Calculations on ScTlS₂ in P6₃/mmc, No. 194 with AM05 (remark: doubtful: it includes the strain energy of another functional's geometry) yield a formation enthalpy of -1.3 eV/atom.
With r2SCAN meta-GGA, we obtain for SiO2 in I4/mmm a formation enthalpy of -3.0 eV/atom. Experimentally, SiO2 (α quartz, P3121) has a formation enthalpy of -911 kJ/mol (298.15 K).
With DFT (PBE), we obtain for SnAlW₂Ti₄ in R3̄m, No. 166 a formation enthalpy of -0.2 eV/atom.
Calculations on MoReTe4 in Cm with PET-OMat-S (machine-learned potential) (remark: doubtful: it includes the strain energy of another functional's geometry) yield a formation enthalpy of -0.1 eV/atom.
With SevenNet-0 (machine-learned potential), we obtain for NiPdGeSi in Pm, No. 6 a formation enthalpy of -0.5 eV/atom.
Calculations on Ti2CoAl3 in Pmm2 with DFT (PBEsol) yield a formation enthalpy of -0.4 eV/atom.
Calculations on PdCd3 in Pm-3m with MACE-MPA-0 (machine-learned potential) yield a formation enthalpy of -0.2 eV/atom.
With r2SCAN+rVV10, we obtain for ordered W₀.₂₅Mo₀.₇₅Te₂ in Imm2, No. 44 (remark: doubtful: it includes the strain energy of another functional's geometry) a formation enthalpy of -0.2 eV/atom.
Calculations on Cd₃PAs in Cmme, No. 67 with MACE-MPA-0 (machine-learned potential) yield a formation enthalpy of 0.1 eV/atom.
Calculations on CdGe₂Br₆ in P3̄m1, No. 164 with DFT (PBE) (remark: doubtful: it includes the strain energy of another functional's geometry) yield a formation enthalpy of -0.8 eV/atom.
With DFT (PBEsol), we obtain for Al₆Cu₅Rh in Pmmm, No. 47 a formation enthalpy of -0.4 eV/atom.
Calculations on ordered Sc₀.₅In₀.₅N in R3̄m, No. 166 with PET-MAD-S 1.6 (machine-learned potential) yield a formation enthalpy of -1.1 eV/atom.
With r2SCAN+D3(BJ), we obtain for CuAg₃Cl₂Br₂ in R3̄m, No. 166 (remark: doubtful: it includes the strain energy of another functional's geometry) a formation enthalpy of -0.5 eV/atom.
Calculations on GeTi3C3Sn in Pm with DFT (PBE) (remark: doubtful: it includes the strain energy of another functional's geometry) yield a formation enthalpy of 0.2 eV/atom.
Calculations on ordered Hf₀.₅Ti₀.₅S₂ in Cmmm, No. 65 with PET-OMAD-S (machine-learned potential) yield a formation enthalpy of -1.4 eV/atom.
Calculations on Ga₂Al₂SiO₈ in C2/m, No. 12 with DFT (PBEsol) yield a formation enthalpy of -2.6 eV/atom.
Calculations on TaZr2GeO8 in P-4m2 with DFT (PBE) (remark: doubtful: it includes the strain energy of another functional's geometry) yield a formation enthalpy of -2.6 eV/atom.
Calculations on ordered GaTe₀.₂₅Se₀.₇₅ in P3m1, No. 156 with PBE+D3(BJ) yield a formation enthalpy of -0.5 eV/atom.
Calculations on BiCs₂AsO₄ in C2, No. 5 with DFT (PBE) yield a formation enthalpy of -1.4 eV/atom.
Calculations on GeSiO4 in P21/c with SevenNet-l3i5 (machine-learned potential) yield a formation enthalpy of -2.1 eV/atom.
Calculations on SnSi4C2Ge3 in R3m with r2SCAN meta-GGA (remark: doubtful: it includes the strain energy of another functional's geometry) yield a formation enthalpy of 0.4 eV/atom.
With DFT (PBE), we obtain for NbTa3O8 in Immm (remark: doubtful: it includes the strain energy of another functional's geometry) a formation enthalpy of -2.6 eV/atom.
With DFT-LDA, we obtain for NiRuSi in F4̄3m, No. 216 a formation enthalpy of 0.0 eV/atom.
With DFT-LDA, we obtain for Mo₄S₄Se₃Te in P3m1, No. 156 (remark: doubtful: it includes the strain energy of another functional's geometry) a formation enthalpy of -0.8 eV/atom.